crystal	symmetry	case	theory	remark	result
bare C54-TiSi2(001)	-	surface Ti atom (bonded to 8 Si, and to Br of the adsorbate; 0.1 Å above the adsorbate-free surface's top heavy atom; one of 2 alike) beside reacted Br2 (split into 2 × Br (on Ti)), coverage 0.64 per nm²	r2SCAN on r2SCAN+rVV10 geometries	the thin slab distorts; the surface is metastable, as it has a lower form; other products may be lower	Ti Bader charge (ground state) 1.36 e; Bader atomic charge q(Ti) in the core-hole final state, hole charge counted 0.95 e
clean (100)-oriented TiN surface	-	surface Ti atom (bonded to 5 N, and to C of the adsorbate; 0.1 Å below the adsorbate-free surface's top heavy atom) beside the adsorbed product of the step W(CO)6 → W(CO)5* + CO*, coverage 0.86 × 10¹⁴ cm⁻²	r2SCAN on r2SCAN+rVV10 geometries	the program warned about the relaxation's electronic state; the product may have lower forms	Ti Bader charge (ground state) 1.81 e; Bader atomic charge q(Ti) in the core-hole final state, hole charge counted 1.45 e
O-covered Ir(111) (0.25 ML, fcc sites, 2×2)	-	Ti atom (bonded to 4 F, and to O of the surface) of intact adsorbed TiF4, coverage 0.98 × 10¹⁴ cm⁻²	r2SCAN on r2SCAN+rVV10 geometries	partly dissociated, with a bond stretched by over 18%; a bond of the surface opens	Ti Bader charge (ground state) 2.34 e; Bader atomic charge q(Ti) in the core-hole final state, hole charge counted 2.08 e; ΔN<sub>Bader</sub> of the adsorbate (core-hole state minus ground state, overestimates charge transfer) 1.01
rutile TiO2	P42/mnm	Al on Ti's site next to Mg on Ti's site, charge -3	DFT-r2SCAN	-	average partial charge from Bader analysis of 2 titanium atoms 4.4 Å away from the defect center 2.33 e